Relaxed structures from a DFT study of Mo on Si's site at the 90° Shockley partial in Si (Fd-3m)

They can include metastable forms and reference structures, such as a clean host or a free molecule. Learned potentials proposed many of the starting structures, and made any amorphous part.

The defect in the dipole's cell (MoSi575, charge -2), relaxed in r2SCAN:
576
Lattice="18.8602 -18.9094 0.0129 21.0645 18.9094 -0.0214 0 0 15.3992" pbc="T T T"
Si 19.631 -16.153 0.027
Si 21.82 -15.355 0.023
Si 15.066 -12.997 0.024
Si 21.732 -12.998 0.015
Si 17.287 -12.204 0.02
Si 23.916 -12.173 0.01
Si 10.553 -9.86 0.021
Si 17.264 -9.837 0.015
Si 23.891 -9.834 0.004
Si 19.49 -9.052 0.011
Si 19.528 -6.69 0.011
Si 28.32 -5.987 -0.001
Si 8.256 -5.884 0.013
Si 15.073 -5.891 0.005
Si 21.757 -5.902 0.007
Si 28.341 -3.664 0.015
Si 34.771 -3.612 -0.004
Si 8.179 -3.511 0.001
Si 15.173 -3.526 0.003
Si 21.874 -3.542 0.008
Si 30.542 -2.927 0.014
Si 3.667 -2.76 0.025
Si 17.449 -2.752 0.003
Si 24.113 -2.756 0.006
Si 17.751 -0.403 0.011
Si 36.578 -0.415 0.03
Si 26.979 0.263 0.001
Si 1.062 0.392 0.046
Si 19.994 0.396 -0.001
Si 27.115 2.645 0.001
Si 20.278 2.746 0.007
Si 7.338 2.788 0.002
Si 13.748 2.894 0.013
Si 22.534 3.534 0.015
Si 36.205 3.542 0.013
Si 15.958 3.607 0.004
Si 29.395 5.786 0.046
Si 16.017 5.943 0.002
Si 22.631 5.894 0.007
Si 18.229 6.712 0.001
Si 24.881 6.662 0.02
Si 31.621 6.653 0.015
Si 24.898 9.033 0.008
Si 18.244 9.059 0
Si 13.852 9.808 -0.009
Si 20.453 9.849 -0.002
Si 27.133 9.822 0.021
Si 13.824 12.132 0.003
Si 20.411 12.206 -0.004
Si 27.1 12.199 0.005
Si 22.622 12.993 -0.001
Si 22.521 15.352 -0.002
Si 18.07 16.14 -0.007
Si 3.331 -0.401 0.09
Si 34.311 0.34 0.075
Si 7.623 0.425 0.075
Si 33.991 2.715 0.05
Si 29.429 3.378 0.132
Si 13.35 0.613 0.262
Si 30.642 -0.621 0.46
Si 11.135 0.616 1.255
Si 11.719 -3.423 1.807
Si 10.58 2.867 1.758
Si 18.419 -12.99 1.943
Si 25.023 -12.964 1.921
Si 13.914 -12.222 1.947
Si 20.627 -12.2 1.938
Si 13.909 -9.839 1.935
Si 20.6 -9.844 1.933
Si 27.185 -9.825 1.899
Si 29.4 -9.098 1.917
Si 9.433 -9.041 1.948
Si 16.143 -9.046 1.941
Si 22.808 -9.044 1.931
Si 29.393 -6.781 1.92
Si 16.177 -6.673 1.941
Si 22.846 -6.695 1.929
Si 9.434 -6.637 1.933
Si 31.588 -6.03 1.942
Si 18.423 -5.899 1.935
Si 25.06 -5.91 1.917
Si 11.686 -5.821 1.871
Si 25.178 -3.561 1.921
Si 18.532 -3.537 1.937
Si 27.385 -2.772 1.945
Si 33.679 -2.839 1.91
Si 14.059 -2.699 1.907
Si 20.784 -2.75 1.927
Si 33.013 -0.567 1.875
Si 21.075 -0.399 1.911
Si 23.354 0.375 1.861
Si 37.667 0.4 1.931
Si 23.661 2.726 1.92
Si 4.07 2.758 1.938
Si 16.976 2.757 1.933
Si 19.205 3.545 1.931
Si 25.969 3.454 1.929
Si 32.735 3.46 1.944
Si 6.223 3.604 1.906
Si 12.715 3.731 1.918
Si 26.017 5.839 1.928
Si 32.755 5.845 1.935
Si 19.304 5.901 1.926
Si 12.737 6.038 1.924
Si 14.95 6.746 1.926
Si 21.531 6.693 1.928
Si 8.34 6.763 1.858
Si 28.274 9.012 1.941
Si 14.947 9.075 1.93
Si 21.556 9.054 1.925
Si 23.783 9.839 1.928
Si 17.147 9.855 1.922
Si 17.099 12.2 1.92
Si 23.75 12.206 1.926
Si 19.294 12.993 1.92
Si 25.974 13.005 1.929
Si 19.186 15.345 1.914
Si 21.376 16.143 1.919
Si 21.047 18.501 1.936
Si 16.31 -16.144 1.952
Si 18.513 -15.348 1.951
Si 31.543 -3.723 1.966
Si 4.824 -3.537 1.953
Si 7.049 -2.707 1.959
Si 28.129 -0.496 1.995
Si 14.534 -0.371 2.007
Si 4.466 0.411 2.008
Si 16.755 0.402 1.958
Si 30.56 2.376 2.022
Si 28.278 6.61 1.971
Si 6.782 -0.341 2.11
Mo 30.58 -0.034 2.724
Si 11.234 -0.341 3.465
Si 30.529 -2.539 3.735
Si 26.652 0.307 3.712
Si 34.235 0.368 3.735
Si 9.469 3.682 3.694
Si 26.106 -9.044 3.831
Si 26.131 -6.709 3.838
Si 12.795 -6.626 3.827
Si 28.345 -5.959 3.84
Si 21.752 -5.905 3.849
Si 21.868 -3.551 3.844
Si 28.446 -3.638 3.826
Si 34.769 -3.584 3.85
Si 24.096 -2.764 3.831
Si 10.656 -2.647 3.755
Si 24.385 -0.418 3.786
Si 36.544 -0.406 3.817
Si 33.986 2.738 3.829
Si 13.69 2.783 3.824
Si 22.547 3.53 3.838
Si 15.996 5.908 3.849
Si 22.643 5.896 3.844
Si 9.452 6.007 3.76
Si 18.212 6.69 3.848
Si 24.894 6.668 3.841
Si 11.645 6.774 3.845
Si 18.234 9.042 3.842
Si 24.916 9.048 3.845
Si 11.638 9.094 3.847
Si 20.444 9.838 3.848
Si 20.403 12.196 3.844
Si 27.144 12.246 3.849
Si 15.998 12.979 3.847
Si 22.612 12.983 3.847
Si 22.504 15.341 3.843
Si 18.073 16.152 3.833
Si 19.641 -16.144 3.876
Si 21.828 -15.341 3.874
Si 15.069 -13 3.866
Si 21.737 -12.988 3.864
Si 17.29 -12.208 3.867
Si 23.931 -12.186 3.856
Si 10.552 -9.867 3.87
Si 17.267 -9.843 3.861
Si 23.904 -9.839 3.851
Si 19.491 -9.058 3.857
Si 12.779 -9.023 3.851
Si 19.528 -6.698 3.853
Si 15.058 -5.864 3.863
Si 8.319 -5.804 3.867
Si 15.133 -3.489 3.868
Si 8.305 -3.388 3.857
Si 3.642 -2.768 3.868
Si 17.429 -2.74 3.863
Si 3.316 -0.407 3.877
Si 17.736 -0.392 3.917
Si 1.08 0.403 3.856
Si 13.434 0.426 3.9
Si 20.011 0.394 3.864
Si 27.071 2.643 3.872
Si 20.29 2.746 3.85
Si 7.295 2.891 3.857
Si 29.421 3.311 3.901
Si 36.209 3.541 3.851
Si 15.908 3.555 3.852
Si 29.389 5.758 3.904
Si 31.611 6.646 3.858
Si 13.849 9.841 3.858
Si 27.156 9.852 3.855
Si 13.815 12.17 3.868
Si 7.697 0.601 4.127
Si 29.573 -0.302 4.848
Si 9.903 0.606 5.126
Si 10.447 2.849 5.627
Si 27.201 -9.819 5.749
Si 31.505 -3.52 5.693
Si 11.709 -3.432 5.741
Si 27.309 -2.931 5.746
Si 27.462 -0.623 5.69
Si 23.346 0.391 5.734
Si 37.681 0.4 5.732
Si 8.359 6.755 5.708
Si 16.297 -16.148 5.799
Si 18.504 -15.356 5.802
Si 18.413 -12.997 5.795
Si 25.026 -12.942 5.793
Si 13.942 -12.198 5.791
Si 20.621 -12.209 5.79
Si 20.589 -9.854 5.785
Si 13.918 -9.823 5.774
Si 22.796 -9.063 5.775
Si 9.429 -9.046 5.792
Si 16.153 -9.042 5.783
Si 29.405 -9.046 5.778
Si 16.185 -6.676 5.778
Si 22.818 -6.72 5.775
Si 29.404 -6.721 5.775
Si 9.431 -6.646 5.79
Si 25.026 -5.952 5.762
Si 18.43 -5.902 5.777
Si 31.572 -5.878 5.767
Si 11.679 -5.829 5.765
Si 4.808 -3.554 5.783
Si 25.097 -3.623 5.763
Si 18.543 -3.543 5.774
Si 20.795 -2.751 5.768
Si 33.681 -2.772 5.771
Si 7.019 -2.709 5.773
Si 14.02 -2.694 5.816
Si 21.096 -0.401 5.772
Si 33.383 -0.412 5.752
Si 4.306 0.406 5.828
Si 16.6 0.407 5.84
Si 16.965 2.75 5.778
Si 23.632 2.743 5.769
Si 4.076 2.773 5.786
Si 19.203 3.537 5.771
Si 25.914 3.5 5.751
Si 32.865 3.525 5.798
Si 6.234 3.631 5.8
Si 12.662 3.582 5.751
Si 12.707 5.928 5.754
Si 19.303 5.897 5.771
Si 25.995 5.872 5.773
Si 32.786 5.894 5.779
Si 28.252 6.643 5.786
Si 14.918 6.702 5.772
Si 21.534 6.683 5.769
Si 14.931 9.045 5.774
Si 21.557 9.045 5.769
Si 28.262 9.032 5.784
Si 17.14 9.825 5.766
Si 23.784 9.827 5.771
Si 17.104 12.17 5.756
Si 23.745 12.194 5.768
Si 19.293 12.991 5.766
Si 25.967 12.99 5.771
Si 19.191 15.349 5.758
Si 21.384 16.146 5.767
Si 21.086 18.511 5.76
Si 6.517 -0.374 5.887
Si 14.275 -0.333 5.944
Si 30.643 2.702 5.904
Si 31.22 0.413 6.298
Si 9.808 -0.373 7.314
Si 10.404 -2.681 7.598
Si 26.642 0.363 7.644
Si 9.465 3.676 7.585
Si 9.445 6 7.634
Si 19.637 -16.149 7.727
Si 21.826 -15.349 7.724
Si 15.07 -12.994 7.721
Si 21.739 -12.991 7.715
Si 17.291 -12.201 7.721
Si 23.924 -12.162 7.71
Si 10.547 -9.864 7.721
Si 17.263 -9.836 7.714
Si 23.902 -9.82 7.703
Si 19.488 -9.053 7.71
Si 12.784 -9.05 7.701
Si 26.11 -9.036 7.676
Si 12.814 -6.664 7.677
Si 19.521 -6.692 7.708
Si 26.132 -6.696 7.688
Si 8.255 -5.883 7.713
Si 15.071 -5.894 7.705
Si 21.748 -5.904 7.701
Si 28.345 -5.925 7.702
Si 28.394 -3.579 7.716
Si 34.788 -3.621 7.668
Si 8.179 -3.51 7.701
Si 15.173 -3.527 7.702
Si 21.856 -3.546 7.702
Si 3.666 -2.76 7.723
Si 17.449 -2.755 7.699
Si 24.09 -2.76 7.688
Si 17.757 -0.406 7.705
Si 24.376 -0.406 7.675
Si 36.697 -0.405 7.686
Si 1.068 0.395 7.746
Si 20.001 0.394 7.684
Si 34.482 0.373 7.65
Si 20.277 2.745 7.699
Si 27.015 2.709 7.683
Si 34.011 2.715 7.729
Si 7.339 2.791 7.701
Si 13.753 2.892 7.711
Si 29.332 3.445 7.749
Si 22.531 3.534 7.696
Si 15.964 3.604 7.7
Si 36.221 3.55 7.718
Si 29.355 5.837 7.725
Si 16.022 5.94 7.695
Si 22.63 5.894 7.699
Si 31.607 6.644 7.705
Si 11.65 6.745 7.671
Si 18.233 6.71 7.697
Si 24.878 6.664 7.7
Si 24.897 9.034 7.701
Si 11.644 9.069 7.67
Si 18.246 9.059 7.694
Si 20.457 9.846 7.695
Si 27.131 9.823 7.71
Si 13.839 9.864 7.683
Si 13.799 12.211 7.679
Si 20.413 12.204 7.691
Si 27.099 12.2 7.702
Si 16.008 12.954 7.673
Si 22.624 12.991 7.695
Si 22.521 15.351 7.694
Si 18.086 16.14 7.685
Si 30.606 -2.824 7.763
Si 3.335 -0.4 7.789
Si 7.621 0.427 7.777
Si 13.358 0.61 7.961
Si 31.145 -0.614 8.427
Si 11.14 0.615 8.951
Si 33.332 -0.604 9.434
Si 11.721 -3.422 9.507
Si 10.583 2.867 9.455
Si 18.42 -12.99 9.643
Si 25.024 -12.963 9.62
Si 13.893 -12.255 9.645
Si 20.628 -12.2 9.638
Si 13.891 -9.862 9.634
Si 20.597 -9.843 9.632
Si 27.187 -9.824 9.596
Si 16.131 -9.062 9.641
Si 29.405 -9.1 9.61
Si 9.43 -9.039 9.648
Si 22.805 -9.045 9.629
Si 29.398 -6.782 9.609
Si 16.167 -6.686 9.641
Si 22.834 -6.694 9.626
Si 9.433 -6.634 9.633
Si 18.414 -5.907 9.635
Si 25.049 -5.914 9.614
Si 11.686 -5.821 9.571
Si 25.135 -3.562 9.618
Si 18.521 -3.543 9.638
Si 33.742 -2.901 9.624
Si 20.771 -2.754 9.627
Si 27.35 -2.794 9.641
Si 14.062 -2.699 9.608
Si 21.029 -0.4 9.629
Si 27.576 -0.435 9.611
Si 23.283 0.394 9.6
Si 37.684 0.401 9.641
Si 23.622 2.741 9.626
Si 4.071 2.758 9.639
Si 16.982 2.754 9.63
Si 32.727 3.383 9.644
Si 19.212 3.542 9.632
Si 25.916 3.496 9.634
Si 6.223 3.604 9.606
Si 12.718 3.73 9.614
Si 32.716 5.801 9.63
Si 19.308 5.899 9.625
Si 25.99 5.871 9.633
Si 12.74 6.036 9.617
Si 14.952 6.748 9.612
Si 21.536 6.688 9.628
Si 8.342 6.763 9.556
Si 28.264 9.034 9.642
Si 14.948 9.08 9.604
Si 21.558 9.051 9.624
Si 23.785 9.835 9.628
Si 17.151 9.852 9.617
Si 17.105 12.196 9.613
Si 23.749 12.203 9.625
Si 19.299 12.99 9.617
Si 25.973 13.003 9.629
Si 19.193 15.342 9.613
Si 21.381 16.141 9.619
Si 21.058 18.501 9.641
Si 16.318 -16.145 9.655
Si 18.519 -15.347 9.653
Si 31.591 -6.015 9.672
Si 31.565 -3.694 9.697
Si 4.822 -3.538 9.653
Si 7.047 -2.707 9.659
Si 14.543 -0.372 9.709
Si 4.458 0.409 9.714
Si 16.768 0.399 9.66
Si 30.372 2.656 9.731
Si 28.251 6.639 9.664
Si 6.777 -0.342 9.812
Si 29.765 0.353 10.001
Si 11.236 -0.34 11.162
Si 9.469 3.677 11.391
Si 26.087 -9.077 11.529
Si 26.089 -6.75 11.537
Si 12.793 -6.629 11.527
Si 28.303 -6.052 11.531
Si 28.319 -3.746 11.541
Si 21.85 -3.551 11.548
Si 24.075 -2.762 11.542
Si 10.657 -2.646 11.454
Si 24.3 -0.406 11.541
Si 36.541 -0.416 11.521
Si 34.231 0.331 11.457
Si 26.52 0.36 11.523
Si 33.976 2.703 11.549
Si 13.692 2.784 11.522
Si 36.2 3.529 11.548
Si 15.911 3.555 11.546
Si 15.998 5.908 11.539
Si 9.451 6.001 11.456
Si 18.214 6.689 11.546
Si 11.645 6.765 11.539
Si 18.234 9.041 11.542
Si 11.64 9.082 11.539
Si 13.859 9.803 11.546
Si 20.445 9.837 11.548
Si 20.402 12.195 11.545
Si 22.612 12.982 11.548
Si 22.503 15.34 11.546
Si 18.09 16.145 11.541
Si 19.637 -16.15 11.579
Si 21.825 -15.348 11.575
Si 15.06 -13.013 11.566
Si 21.73 -12.997 11.563
Si 17.283 -12.216 11.565
Si 23.923 -12.2 11.555
Si 10.547 -9.87 11.569
Si 23.888 -9.857 11.55
Si 17.261 -9.85 11.56
Si 19.486 -9.062 11.557
Si 12.775 -9.03 11.551
Si 19.522 -6.701 11.554
Si 15.056 -5.868 11.565
Si 21.745 -5.907 11.55
Si 8.318 -5.802 11.567
Si 34.799 -3.612 11.58
Si 15.132 -3.491 11.57
Si 8.304 -3.387 11.556
Si 30.457 -2.888 11.63
Si 3.641 -2.769 11.57
Si 17.428 -2.741 11.568
Si 3.305 -0.41 11.586
Si 17.735 -0.392 11.632
Si 1.062 0.396 11.576
Si 13.437 0.427 11.598
Si 20.011 0.394 11.599
Si 20.288 2.747 11.562
Si 26.991 2.694 11.59
Si 7.295 2.888 11.556
Si 22.544 3.532 11.564
Si 29.354 5.828 11.618
Si 22.64 5.898 11.556
Si 31.608 6.635 11.564
Si 24.89 6.673 11.564
Si 24.913 9.052 11.555
Si 27.153 9.855 11.565
Si 13.839 12.121 11.559
Si 27.142 12.249 11.552
Si 16.012 12.955 11.553
Si 29.321 3.435 11.679
Si 7.697 0.598 11.826
Si 29.868 -0.648 12.15
Si 9.904 0.605 12.824
Si 27.711 -0.632 13.262
Si 10.447 2.848 13.325
Si 27.191 -9.84 13.448
Si 11.709 -3.432 13.439
Si 12.661 3.582 13.449
Si 8.355 6.738 13.406
Si 16.284 -16.158 13.503
Si 18.494 -15.364 13.5
Si 18.407 -13.003 13.494
Si 25.02 -12.952 13.493
Si 13.936 -12.207 13.49
Si 20.616 -12.214 13.489
Si 20.585 -9.857 13.484
Si 13.915 -9.83 13.475
Si 22.792 -9.066 13.475
Si 29.399 -9.083 13.474
Si 9.43 -9.045 13.495
Si 16.151 -9.047 13.484
Si 29.39 -6.766 13.475
Si 16.185 -6.679 13.479
Si 22.815 -6.72 13.475
Si 9.431 -6.645 13.488
Si 25.024 -5.952 13.464
Si 31.598 -6.034 13.485
Si 18.431 -5.903 13.481
Si 11.68 -5.829 13.465
Si 31.559 -3.719 13.492
Si 4.808 -3.554 13.485
Si 25.087 -3.616 13.469
Si 18.543 -3.544 13.48
Si 27.297 -2.921 13.456
Si 20.796 -2.75 13.483
Si 33.673 -2.8 13.48
Si 7.019 -2.71 13.473
Si 14.019 -2.692 13.517
Si 21.111 -0.403 13.512
Si 33.355 -0.439 13.49
Si 4.305 0.403 13.53
Si 16.592 0.411 13.547
Si 23.375 0.385 13.525
Si 37.616 0.383 13.475
Si 23.638 2.74 13.498
Si 4.074 2.768 13.487
Si 16.961 2.755 13.48
Si 19.2 3.54 13.479
Si 25.921 3.495 13.526
Si 32.849 3.502 13.504
Si 6.232 3.623 13.5
Si 12.705 5.926 13.454
Si 19.3 5.899 13.475
Si 25.996 5.869 13.499
Si 32.781 5.878 13.487
Si 28.251 6.644 13.537
Si 14.922 6.686 13.467
Si 21.531 6.685 13.479
Si 14.94 9.021 13.47
Si 21.554 9.047 13.474
Si 28.263 9.036 13.497
Si 17.141 9.819 13.469
Si 23.782 9.829 13.479
Si 17.107 12.164 13.471
Si 23.744 12.195 13.472
Si 19.293 12.99 13.47
Si 25.966 12.991 13.475
Si 19.194 15.349 13.472
Si 21.384 16.145 13.474
Si 21.046 18.505 13.48
Si 6.517 -0.376 13.587
Si 14.269 -0.331 13.646
Si 30.618 2.69 13.58
Si 31.142 0.365 13.774
Si 9.81 -0.374 15.011
Si 10.404 -2.681 15.298
Si 9.464 3.673 15.285
Si 9.442 5.995 15.336
Si 26.096 -9.061 15.375
Si 12.788 -9.045 15.402
Si 12.817 -6.662 15.376
Si 26.11 -6.729 15.387
Si 24.577 -0.428 15.39
Si 11.646 6.739 15.374
Si 11.641 9.061 15.378
Si 16.001 12.956 15.382
